At the rev-vdW-DF2 level, beta-InSe in P63/mmc shows a V/N of 30.0 Å³/atom. According to r2SCAN+rVV10, As2Ca15Mg6S12Sb4 in C2/m, #12 has a V/N of 24.7 Å³/atom. According to DFT-r2SCAN, In2PtSc3 in P-3m1, #164 has a V/N of 20.6 Å³/atom. According to DFT-r2SCAN, Lu2O2S in P-3m1 has a V/N of 15.5 Å³/atom. At the DFT-r2SCAN level, Ba2KO5P in I4/mcm, #140 shows a V/N of 16.8 Å³/atom. At the DFT-r2SCAN level, C4Mo4SnTi2Zn in P-6m2, #187 shows a V/N of 12.5 Å³/atom. According to DFT-r2SCAN, Cd3InMgNaO6 in C2, #5 has a V/N of 12.1 Å³/atom. According to DFT-r2SCAN, YNiGa3Ge in I4mm has a V/N of 17.3 Å³/atom.